## a-InGaZnO₄, O atom (bonded to 2 In and 2 Zn; 3.25 Å from the defect) at an O vacancy (charge 0; the missing O was bonded to 1 In, 1 Ga and 1 Zn; nearest metals Zn at 1.7 Å, Ga at 1.7 Å, In at 2.5 Å, Ga at 2.6 Å and In at 2.9 Å)
HSE06 on r2SCAN geometries results
remark: such values missed their lab check; a learned potential made the glass; includes a lasting rearrangement of the glass
¹⁷O QCC (C_Q): 1.35 MHz